{"formula": "one Y atom on free-standing monolayer GaS with one S vacancy in the upper face", "xc": "r2SCAN+rVV10", "remark": "this method missed its lab check; may not be converged; the highest hop lies on one face, not in the crossing", "energy relative to the free atom (at the transition state for passing through) [eV]": -2.84, "energy relative to bulk Y (at the transition state for passing through) [eV]": 1.49, "energy relative to an adatom on the pristine sheet (at the transition state for passing through) [eV]": -1.14}
{"formula": "1H-TaS2 monolayer, free-standing, with one top-side S point vacancy and one Sr atom", "xc": "rev-vdW-DF2", "remark": "the same calculation in r2SCAN+rVV10 missed its lab check", "energy relative to the free atom (at the transition state for passing through) [eV]": 1.32, "energy relative to bulk Sr (at the transition state for passing through) [eV]": 2.90, "energy relative to an adatom on the pristine sheet (at the transition state for passing through) [eV]": 6.06}
{"formula": "one Li atom on suspended single-layer 1H-WS2 with two adjacent S2 double vacancies, each an empty column", "xc": "rev-vdW-DF2 on r2SCAN+rVV10 geometries", "remark": "the same calculation in r2SCAN+rVV10 missed its lab check; the top is a crossing of two electronic states", "energy relative to the free atom (at the transition state for passing through) [eV]": 0.67, "energy relative to an adatom on the pristine sheet (at the transition state for passing through) [eV]": 1.96}
{"formula": "1T-SnS2 monolayer, free-standing, with adjacent upper-face and lower-face S vacancies at minimum separation and one K atom", "xc": "r2SCAN+rVV10", "remark": "this method missed its lab check; the highest hop lies on one face, not in the crossing", "energy relative to the free atom (at the transition state for passing through) [eV]": -1.34, "energy relative to bulk K (at the transition state for passing through) [eV]": -0.42, "energy relative to an adatom on the pristine sheet (at the transition state for passing through) [eV]": 1.40}